Computed values

C4NbTa2Ti in P4/mmm
functional: PET-OMat-S (machine-learned potential)
remark: without LO-TO splitting
highest zone-center phonon frequency: 660 cm⁻¹

Cu2S2SeSi in Imm2, (010) facet, 11.0 Å film
functional: r2SCAN meta-GGA
calculated band gap: 0.6 eV